[DFT (r2SCAN)] hafnium nickel arsenide (HfNi7As2) in I4/mmm: dNN(Ni–As) = 2.35 Å, dNN(Hf–Ni) = 2.62 Å